We ran DFT-HSE06 on Fe1 Nb1 Si2 Y2 (space group No. 115) and found that its electronic density of states near the Fermi level (within about 0.4 eV) is 0.497 states/eV per atom, its spin polarisation near the Fermi level is 4.14 % and its largest local spin magnetic moment μ$_{spin}$ is 3.217 μB.
We ran DFT (LDA) on a Ge1 Ir1 Mg1(100) slab (space group No. 129) (12.2 Å film) and found that its work function φ is 4.51 eV.